Computed values

Within PBEsol, LiCaMg4Pd [Cmcm] is found to have a density ρ of 2.70 g cm⁻³, a signed distance to the hull of all other phases (positive above) of 28 meV per atom and a density of states at the Fermi energy of 0.54 per eV per atom.
Within r²SCAN, the (11-22) surface of Zr3Nb2Ge3 [P63/mcm] is found to have a work function Φ of 3.82 eV.
Within r2SCAN+U, PtVO4 [Pmc21] (remark: the magnetic order is undecided) is found to have a maximum atomic magnetic moment μ_max of 0.84 μ_B, a magnetic polarization J of 0.00 T and an energy advantage of parallel spin alignment over the best alternative arrangement of -1 meV per magnetic atom.
Within PBEsol, osmium antimonide (OsSb3) [Im-3] is found to have an E_form of 0.06 eV/atom.
Within r²SCAN, Na2LiTaNb2O6 [Cmcm] is found to have a shear elastic modulus of 112 GPa and a tensile modulus of 274 GPa.
Al2SiC [R3m] was studied in r²SCAN, where its RMS Fermi velocity vF,rms equals 8.25 10⁵ m/s, its ħω_p,a equals 7.02 eV, its plasma energy along the b direction equals 7.02 eV and its ħω_p,c equals 4.52 eV.
Sr4LaIr [I4/m] was studied in r²SCAN, where its bulk modulus K equals 17 GPa.
Within r2SCAN+rVV10, magnesium bismuth antimonide (Mg3BiSb5) [I212121] is found to have an E_form of -0.21 eV/atom.
zirconium iron nickel antimonide (Zr2FeNiSb2) [I-42d] was studied in HSE06, where its calculated direct gap Eg^dir equals 1.54 eV.
Within r2SCAN+U, silver copper oxide (AgCuO2) [R-3m] is found to have an E_form of -0.50 eV/atom.
thorium telluride (Th2Te3) [Pnma] was studied in r2SCAN+rVV10, where its E_form equals -1.41 eV/atom.
Within HSE06, Al2CTe [I-42d] is found to have an average volume per atom of 18.5 A^3/atom.